At the optB88-vdW level, Ge2P3N in P21 (remark: doubtful: the cell and its end members may not have kept one structure) shows an energy of mixing from GeN2 and GeP2 in the Pa-3 structure of 85.05 meV/atom.